- CeSc3(BO3)4 (R32): r2SCAN+U and HSE06 band center of the strongest IR absorption 1221 cm-1, intensity of the strongest IR band 8248 km/mol, total infrared intensity 22289 km/mol, highest polar longitudinal optical phonon frequency 1425 cm-1
- Sr3Al2WO9 (P-3m1), 300 K: DFT-r2SCAN third-order anharmonic force in classically sampled thermal configurations as a percent of the harmonic force 12, percentage of the inverse lifetime of heat-carrying phonons due to four-phonon collisions 7, coherence contribution to lattice thermal conductivity in percent 10
- AgInSiSe4 (I-4), at 600 K: r2SCAN+rVV10 κ_L along a in a single 100 nm grain 0.74 W/(m·K), phonon thermal conductivity in the b direction inside one 100 nm grain 0.74 W/(m·K), phonon thermal conductivity in the c direction inside one 100 nm grain 0.64 W/(m·K)
- monoclinic As2Te3: r2SCAN + SOC (remark: The undoped crystal's own electrons and holes change the coefficient by 10 μV/K or more up to 10¹⁹ per cm³ at 600 K and up to 10²⁰ at 900 K, and the second set's often at heavier doping and lower temperature too. Those values, of which some even have their sign reversed, hang on the gap, and on giving electrons and holes the same relaxation time. r2SCAN usually makes a gap too narrow. HSE06 gives these bands a gap of 0.58 eV) undoped conductivity σ divided by scattering time τ at 300 K 0.0011 ×10¹⁸ per Ω m s, undoped conductivity σ divided by scattering time τ at 600 K 0.17 ×10¹⁸ per Ω m s, undoped conductivity σ divided by scattering time τ at 900 K 1.2 ×10¹⁸ per Ω m s
- SrNi2Ge2 (I4/mmm): DFT-r2SCAN u_rms of Sr along c at 298 K 0.090 Å, 298 K rms displacement ⟨u_⊥c²⟩^(1/2) of strontium atoms 0.100 Å, u_rms of Ni along c at 298 K 0.097 Å, 298 K rms displacement ⟨u_⊥c²⟩^(1/2) of nickel atoms 0.144 Å, u_rms of Ge along c at 298 K 0.141 Å, 298 K rms displacement ⟨u_⊥c²⟩^(1/2) of germanium atoms 0.112 Å
- Ba3CaS4 (Cmmm), 300 K: r2SCAN+rVV10 κ_L along a in a single 100 nm grain 2.3 W/(m·K), phonon thermal conductivity in the b direction inside one 100 nm grain 1.9 W/(m·K), phonon thermal conductivity in the c direction inside one 100 nm grain 2.4 W/(m·K)
- Ba3In2O5Cl2 (I4/mmm), electrons: r2SCAN + SOC peak τ-scaled power factor σS²/τ at 300 K 2.8 ×10¹⁰ W/(m K² s), peak τ-scaled power factor σS²/τ at 600 K 7.6 ×10¹⁰ W/(m K² s), peak τ-scaled power factor σS²/τ at 900 K 12 ×10¹⁰ W/(m K² s)
- Sr2SnO4 (Pbam), 300 K: DFT-r2SCAN phonon frequency below which 50% of the heat is carried 60 cm-1, phonon frequency below which 90% of the heat is carried 169 cm-1
- K4PbF6 (R-3c), F 1s core level: DFT-HSE06 core-level binding energy referenced to the VBM 680.63 eV
- NbO2 (P2/c), holes: r2SCAN + SOC (remark: The undoped crystal's own electrons and holes change the coefficient by 10 μV/K or more up to 10²¹ per cm³ at 300 K, up to 10²¹ at 600 K and up to 10²¹ at 900 K, and the second set's often at heavier doping and lower temperature too. Those values, of which some even have their sign reversed, hang on the overlap, and on giving electrons and holes the same relaxation time. r2SCAN can close a real gap) S at carrier concentration 1e+18 cm⁻³ and T = 300 K 8 μV K⁻¹, S at carrier concentration 1e+19 cm⁻³ and T = 300 K 8 μV K⁻¹, S at carrier concentration 1e+20 cm⁻³ and T = 300 K 10 μV K⁻¹, S at carrier concentration 1e+21 cm⁻³ and T = 300 K 15 μV K⁻¹
- Ba2SnTe3 (C2/c), electrons: r2SCAN + SOC S at carrier concentration 1e+18 cm⁻³ and T = 600 K -628 μV K⁻¹, S at carrier concentration 1e+19 cm⁻³ and T = 600 K -430 μV K⁻¹, S at carrier concentration 1e+20 cm⁻³ and T = 600 K -238 μV K⁻¹, S at carrier concentration 1e+21 cm⁻³ and T = 600 K -86 μV K⁻¹
- BaAgRhF6 (P312), electrons: r2SCAN + SOC (remark: The electrons are so heavy that they may hop rather than move in bands, which the calculation assumes) S at carrier concentration 1e+18 cm⁻³ and T = 600 K -814 μV K⁻¹, S at carrier concentration 1e+19 cm⁻³ and T = 600 K -615 μV K⁻¹, S at carrier concentration 1e+20 cm⁻³ and T = 600 K -417 μV K⁻¹, S at carrier concentration 1e+21 cm⁻³ and T = 600 K -218 μV K⁻¹
- CaV2O5 (Pmmn), at 600 K: r2SCAN+U κ_L along a 4.3 W/(m·K), b-axis lattice thermal conductivity 3.7 W/(m·K), κ_L along c 2.3 W/(m·K)
- CaMn4O6 (P21): r2SCAN+U and HSE06 (remark: signs depend on the cell's orientation) piezoelectric constant e14 -0.10 C/m², piezoelectric constant e16 0.08 C/m², piezoelectric constant e21 -0.04 C/m², piezoelectric constant e22 -0.44 C/m², piezoelectric constant e23 -0.19 C/m², piezoelectric constant e25 -0.15 C/m²
- Cu2GaAlS4 (I-42m), holes: r2SCAN + SOC (PF/τ)_max (300 K, abs(S) ≥ 100 μV/K) 10 ×10¹⁰ W/(m K² s)
- rutile GeO2 (P42/mnm): DFT-r2SCAN α_V/3 at 300 K 5.4 ppm/°C, average linear thermal expansion coefficient between 300 and 1000 K 7.1 ppm/°C, α_L (full QHA, 300 K) 5.6 ppm/°C, thermodynamic Gruneisen parameter (300 K) 1.27, rate of pressure rise with temperature at constant volume at 300 K 3.8 MPa/K, ΔV_ZP/V_static 0.79 % of volume [measured: linear thermal expansion coefficient = 4.51 10⁻⁶/K (tetragonal, 300 K, directional average), Grüneisen parameter = 1.166 (rutile, 293 K, thermal, from Hill average bulk modulus, ultrasonic pulse)]